Simulation summary

Ge–Ge bond scission in Ge(GeH₃)(OH)₂-GeH₃ (Ge cluster model) by aqueous HF₂⁻ in the presence of NH₄⁺, microsolvated by 3 additional H2O, c(preassociated etchant) = 1 mol/L, direct path without an adduct | ωB97M-V/C-PCM//B3LYP-D4 (remark: this method missed its lab check) | G(intermediate) − G(separated reactants) at 25 °C (bond broken, new group on the center): 110.0 kJ/mol
gold (No. 225), freestanding 0.71-nm-thick (111)-oriented thin film, 3 atomic layers thick, top surface covered by an ordered nitrogen overlayer at 6.8 atoms nm⁻² | RPBE on rescaled r2SCAN geometries (remark: this method missed its lab check on elements' work functions) | mean work function φ (upper and lower surfaces): 5.43 eV
(OH + H)/Ge(100)-(2×1) (one pair on each dimer, every OH on the same side of the row), etch step (*Ge)2(*GeH)Ge(OH) + HF(g) → (*Ge)2(*GeH)GeF + H2O(g) (HF replacing OH), Ge site (starting bonds O 1.80, Ge 2.44, Ge 2.45, Ge 2.52 Å) whose 1.80 Å bond is broken, cell area 1.28 nm² | transition-state theory on HSE06-D3(BJ)//r2SCAN+rVV10 with a CCSD(T) cluster correction (remark: r2SCAN+rVV10 missed its lab check on barriers) | log10 of the elementary-step rate per free surface site in s⁻¹ from the gas at p = 1 Torr and T = 250 °C: 0.6 | log10 of the elementary-step rate per free surface site in s⁻¹ from the gas at p = 1 Torr and T = 600 °C: 1.1 | log₁₀ of the surface reaction rate constant k (s⁻¹) from the adsorbed state at 25 °C: -0.8 | log₁₀ of the surface reaction rate constant k (s⁻¹) from the adsorbed state at 250 °C: 4.7 | log₁₀ of the surface reaction rate constant k (s⁻¹) from the adsorbed state at 600 °C: 7.6
ScF3(100) at its sixfold site, ligand transfer F* + Hacac → acac* + HF, which hands acac to a top Sc atom (originally bonded to 6 F), 1.62 nm² cell | HSE06-D3(BJ)//r2SCAN+rVV10 (remark: not checked against measurements) | adsorption energy of the unreacted molecule (negative = exothermic): -1.81 eV | net reaction energy including product desorption, relative to the separated reactants: -0.92 eV | reaction energy to the adsorbed products, referenced to the separated reactants, excluding desorption: -1.17 eV | energy to desorb the gaseous product: 0.25 eV
gas-phase dissociative electron attachment e⁻ + Nb(O)Et3 → Nb(O)Et2 + C2H5⁻ | r2SCAN-D4//ωB97X-D3(BJ) (remark: not checked against measurements) | thermodynamic threshold (T = 0 K): 2.93 eV
near-surface diffusion of O away from the bulk in Al/Ru-terminated RuAl(110), 1.3 oxygen atoms per square nanometer, reaching the best surface site from the best buried site no deeper than 2.15 Å | rev-vdW-DF2 + harmonic transition-state theory (remark: not checked against measurements; almost no barrier, so only a formal rate) | common logarithm of the first-order rate constant (s⁻¹) at 200 °C: 12.9 | common logarithm of the first-order rate constant (s⁻¹) at 300 °C: 12.9 | common logarithm of the first-order rate constant (s⁻¹) at 400 °C: 12.9
reaction MoH2Cp2* → MoH2(Cp)* + (Cp)* on Mo(110) precovered with 11.4 NH per nm², simulation cell of 1.75 nm² in the surface plane | harmonic transition-state theory on rev-vdW-DF2 (remark: this method missed its lab check on clean surfaces' barriers; may be too fast, as any rise to the separated fragments isn't counted) | common logarithm of the reaction probability per surface collision from the gas phase at 300 °C, layer blocking not included: -13.7
H_i in a-In-Ga-Zn-O (In:Ga:Zn = 5:1:6), N = 162 atoms, sample 3 | HISS + transition-state theory with r2SCAN prefactors (remark: a learned potential made the glass; the activation energy is too high, to judge by measurements) | lg(D0 / cm² s⁻¹), charge state +1, Arrhenius fit over 100–400 °C: -1.7
the aqueous equilibrium [VO(H2O)5]²⁺ + H2PO4⁻ ⇌ [VO(H2PO4)(H2O)4]⁺ + H2O, ligand, in any protonation state: phosphate | ωB97M-V/SMD//B3LYP-D4 with no outer waters (remark: this method missed its lab check; the method's mean absolute error on like measurements is 9.3 log units) | log10 of the complex formation constant at 25 °C: 9.0 | standard reaction free energy ΔG° at 25 °C: -51.4 kJ/mol
Ge-H bond oxidation by H₂O₂ in water (SiGe cluster model Ge(SiH₃)₂(OH)-H), 3 additional explicit water molecules, 1 M etchant, single-step oxidation, alternative to the lowest pathway found | r2SCAN-D4/SMD//B3LYP-D4 (remark: this method missed its lab check; ωB97M-V's barriers for Ge and SiGe are far above those from measured etch rates) | Gibbs free energy of activation ΔG‡ at 25 °C for the greatest climb from the reactants or any previously reached minimum: 77.3 kJ/mol
AlN (hexagonal, P63mc) with 2.78% C occupancy on the Al site (1.3×10²¹ cm⁻³), periodic array of neutral dopants, undoped r2SCAN lattice, site symmetry m, no SOC | r2SCAN meta-GGA (remark: not checked against measurements) | change in energy on doping of the lowest minority-spin level arising from the splitting of the conduction band edge: -0.207 eV | spectral wt. (lowest CB-edge sublevel, minority spin): 56 % | shift of the second-lowest minority-spin CBM-derived level upon doping: 0.012 eV | spectral weight of the next-to-lowest minority-spin level formed by the splitting of the bottom of the conduction band: 31 % | shift on doping of the third-lowest level of the split conduction band edge (minority spin): 0.841 eV | spectral weight of level 3 (third-lowest in energy) of the split conduction band edge, minority spin: 8 %
rock salt Al0.75Sc0.25N with Si on 8.33% of the cation sites and C on 8.33% of the anion sites, stress-free, one quasi-random Al32Sc12Si4C4N44 cell | r2SCAN+rVV10 | Bader charge of Al (average): 2.52 e | Bader charge of Sc (average): 1.89 e | Bader charge of Si (average): 2.98 e | Bader charge of N (average): -2.35 e | Bader charge of C (average): -2.93 e